At the HISS level, an interstitial N2 molecule in amorphous In-Ga-Zn oxide (In:Ga:Zn = 5:1:6) (mean over sites beside voids) (remark: a learned potential made the glass; not checked against measurements; a lower hop is often missed; one hop doesn't show how mobile it is) shows a lowest single-hop migration barrier of N$_2$ in charge state 0 of 1.79 eV. At the HSE06 level, interstitial H in amorphous In-W oxide (In:W = 5:1) (mean over sites) (remark: a learned potential made the glass; not checked against measurements) shows an E$_m$,min for one proton hop to another O, q = +1 of 0.81 eV. According to HSE06, amorphous indium gallium zinc oxide (In:Ga:Zn = 1:1:2 in atomic ratio) with interstitial oxygen (mean over 3 sites with 1 In + 3 Zn around the defect's anion) (remark: a learned potential made the glass; not checked against measurements; it may sooner change its charge at some sites; a lower hop is often missed) has a lowest single-hop barrier (charge -2, the spare oxide ion moves on) of 0.73 eV. According to HSE06 (relaxed in HSE06), the V_O+H complex in a-InTiO with In:Ti = 5:1 (per-site values, averaged) (remark: a learned potential made the glass; not checked against measurements; in r2SCAN it would probably ionise first at some sites) has a lowest single-hop barrier from metal-bound H to hydroxyl, charge state +1 of 1.13 eV and an E$_a$,min of a single metal-to-metal H hop, q = +1 of 1.37 eV. At the HSE06 level, fluorine interstitial (F_i) in amorphous In-Zn oxide with In:Zn = 2:1 (mean over 5 sites with 1 In + 2 Zn around the defect's anion) (remark: a learned potential made the glass; not checked against measurements; a lower hop is often missed; one hop doesn't show how mobile it is) shows a minimum hopping barrier E$_b$ of F in charge state -1 of 0.92 eV. According to HISS, an O vacancy holding two H in amorphous In-Ga oxide (In:Ga = 1:2) (mean over sites) (remark: a learned potential made the glass; not checked against measurements; only 4 of 8 sites gave a value; a larger cell would probably lower r2SCAN's barrier at some sites) has a minimum single-hop activation energy for 2 M–H → M–H + OH (q = 0) of 1.25 eV and a minimum single-hop activation energy for 2 M–H → H$_2$ (q = 0) of 1.86 eV. At the r2SCAN level, F on O's site in amorphous In-Ga-Zn oxide (In:Ga:Zn = 2:1:2) (mean over sites) (remark: a learned potential made the glass; not checked against measurements; a lower hop is often missed; one hop doesn't show how mobile it is) shows a minimum hopping barrier E$_b$ of F in charge state +1 of 1.41 eV. According to HISS, oxygen interstitial (O_i) in amorphous Ga-Zn oxide with Ga:Zn = 1:1 (per-site values, averaged) (remark: a learned potential made the glass; not checked against measurements; a lower hop is often missed) has a lowest single-hop barrier (charge -2, the spare oxide ion moves on) of 0.90 eV.